DFT results

an N dangling bond (backed by three Ga) near the interface of Si3N4 on the polar faces of GaN, 0.9 Å into the GaN from interface 2, the N face, (000-1), of GaN against Si3N4, total charge 0, reaction: N• + H2 → N-H + H by HISS (remark: one path at one site in one model; the released atom ends up bonded, not free; an end point may not be fully relaxed; not checked against measurements) -> energy of the reaction-path starting point relative to the neutral dangling bond and H$_{2}$ at infinite separation 0.12 eV, ΔE(∞), reactants and products each at infinite separation -0.41 eV
near-interface Si dangling bond backed by three Si, HfSiO$_{4}$ on Si(001), 0.5 Å into the Si from interface 2, the lower (001) face of Si against HfSiO4, total charge 0, reaction: Si• + H2 → Si-H + H by r2SCAN+rVV10 (remark: one path at one site in one model; the released atom ends up bonded, not free; an end point may not be fully relaxed; the same calculation in HSE06 missed its lab check) -> energy of the reaction-path starting point relative to the neutral dangling bond and H$_{2}$ at infinite separation -0.02 eV, ΔE(∞), reactants and products each at infinite separation 1.17 eV
a C dangling bond (backed by three Si, a C adatom over a second-layer C) near the interface of nitrided SiO2 on the polar faces of 4H-SiC, 0.5 Å into the amorphous SiO2 from interface 1, the Si face, (0001), of 4H-SiC against nitrided SiO2, total charge 0, reaction: C• + H2 → C-H + H by r²SCAN (remark: one path at one site in one model; the same calculation in HSE06 missed its lab check) -> energy of the reaction-path starting point relative to the neutral dangling bond and H$_{2}$ at infinite separation 0.00 eV, apparent activation energy relative to the separated neutral dangling bond and gas-phase H$_{2}$ 0.34 eV, energy of the final state with respect to the neutral dangling bond plus free H$_{2}$ 0.04 eV, ΔE(∞), reactants and products each at infinite separation 0.11 eV
Ga3≡N• dangling bond near the Si$_{3}$N$_{4}$/polar Al$_{0.25}$Ga$_{0.75}$N interfaces, 0.9 Å into the Al0.25Ga0.75N from interface 2, the N face, (000-1), of Al0.25Ga0.75N against Si3N4, total charge 0, reaction: N• + H2 → N-H + H by RPBE (remark: one path at one site in one model; the released atom ends up bonded, not free; the start is hardly a minimum; not checked against measurements) -> energy of the reaction-path starting point relative to the neutral dangling bond and H$_{2}$ at infinite separation 1.20 eV
silicon dangling bond with one germanium and two silicon neighbors close to the interface of nitrided SiO$_{2}$ on Si$_{0.75}$Ge$_{0.25}$(110) coherently strained to silicon, 0.6 Å into the Si0.75Ge0.25 from interface 1, total charge 0, reaction: Si• + H2 → Si-H + H by RPBE (remark: one path at one site in one model; the released atom ends up bonded, not free; the same calculation in HSE06 missed its lab check) -> energy of the reaction-path starting point relative to the neutral dangling bond and H$_{2}$ at infinite separation 0.54 eV, apparent activation energy relative to the separated neutral dangling bond and gas-phase H$_{2}$ 1.54 eV, energy of the final state with respect to the neutral dangling bond plus free H$_{2}$ 0.83 eV, ΔE(∞), reactants and products each at infinite separation 1.32 eV
dangling bond of O3≡Si• type near the Si(111)/SiO$_{2}$ interface, 4.8 Å into the amorphous SiO2 from interface 2, total charge 0, reaction: Si• + H2 → Si-H + H by HISS (remark: one path at one site in one model; the same calculation in HSE06 missed its lab check) -> energy of the reaction-path starting point relative to the neutral dangling bond and H$_{2}$ at infinite separation 0.16 eV, apparent activation energy relative to the separated neutral dangling bond and gas-phase H$_{2}$ 0.54 eV, energy of the final state with respect to the neutral dangling bond plus free H$_{2}$ 0.23 eV, ΔE(∞), reactants and products each at infinite separation 0.19 eV
dangling bond on Ge bonded to three Ge atoms near the interface of nitrogen-incorporated GeO$_{2}$ on Ge(001), 0.9 Å into the Ge from interface 1, total charge 0, reaction: Ge• + H2 → Ge-H + H by HSE06 (remark: one path at one site in one model; the released atom ends up bonded, not free; not checked against measurements) -> energy of the reaction-path starting point relative to the neutral dangling bond and H$_{2}$ at infinite separation 0.33 eV, apparent activation energy relative to the separated neutral dangling bond and gas-phase H$_{2}$ 1.29 eV, ΔE(∞), reactants and products each at infinite separation 1.50 eV
Si dangling bond backed by two Si and one Ge near the SiO$_{2}$/Si$_{0.5}$Ge$_{0.5}$(001) interface, with the Si$_{0.5}$Ge$_{0.5}$ strained to Si, 0.8 Å into the Si0.5Ge0.5 from interface 2, total charge 0, reaction: Si• + H2 → Si-H + H by RPBE (remark: one path at one site in one model; the released atom ends up bonded, not free; the same calculation in HSE06 missed its lab check) -> energy of the reaction-path starting point relative to the neutral dangling bond and H$_{2}$ at infinite separation 0.57 eV, apparent activation energy relative to the separated neutral dangling bond and gas-phase H$_{2}$ 1.59 eV, ΔE(∞), reactants and products each at infinite separation 1.40 eV
a Si dangling bond (backed by three Si) near the interface of Al2O3 on Si(001), 0.5 Å into the Si from interface 2, the lower (001) face of Si against Al2O3, total charge 0, reaction: Si• + H2 → Si-H + H by HISS (remark: one path at one site in one model; the released atom ends up bonded, not free; the same calculation in HSE06 missed its lab check) -> energy of the reaction-path starting point relative to the neutral dangling bond and H$_{2}$ at infinite separation 0.12 eV, apparent activation energy relative to the separated neutral dangling bond and gas-phase H$_{2}$ 1.13 eV, energy of the final state with respect to the neutral dangling bond plus free H$_{2}$ 0.09 eV, ΔE(∞), reactants and products each at infinite separation 0.99 eV
Ga3≡N• dangling bond near the SiO$_{2}$/GaN(1-100) interface, 0.7 Å into the GaN from interface 2, total charge 0, reaction: N• + H2 → N-H + H by RPBE (remark: one path at one site in one model; not checked against measurements) -> energy of the reaction-path starting point relative to the neutral dangling bond and H$_{2}$ at infinite separation 0.09 eV, apparent activation energy relative to the separated neutral dangling bond and gas-phase H$_{2}$ 0.40 eV, energy of the final state with respect to the neutral dangling bond plus free H$_{2}$ -0.13 eV, ΔE(∞), reactants and products each at infinite separation -0.21 eV